Calculated properties

crystal  symmetry  case  functional  remark  CQ(¹⁷O) [MHz]  atomic spin population (Voronoi partitioning) [electrons]
monoclinic HfO2  P21/c  La on Hf's site next to Si on Hf's site, charge 0, spin 1/2, about C1 symmetry, nucleus: O with 1 Si at 1.74 Å, 1 Hf at 2.26 Å and 1 La at 2.60 Å, 2.1 Å from the atom with the most spin  r²SCAN on HSE06 geometries  a lower, rearranged state exists  6.90  0.410